Simulation summary

DFT-r2SCAN gives cleavage along the (101) plane of TiO2 [P4_2/mnm, No. 136] (structure type: rutile) (remark: this method missed its lab check; may depend on the slab's thickness; leaves out plastic flow and lattice trapping) a Griffith mode-I fracture toughness (lowest over the crack front's directions) of 0.75 MPa m^0.5 and a Griffith mode-I fracture toughness (highest over the crack front's directions) of 0.77 MPa m^0.5.